r2SCAN meta-GGA gives NiPdF4 [P21/c] a max. atomic moment of 1.68 μ_B, a volume magnetization μ0M of 0.00 T and an E(lowest non-FM order) − E(FM) of -55 meV per magnetic atom.

DFT (PBE) gives T2 phase W5SiB2 a formation energy per atom of -0.27 eV per atom.